PBEsol predicts that Bi replacing Ge in wurtzite SiGe (P6_3mc, hexagonal) (1 out of 18) has a substitutional energy of 1.5 eV.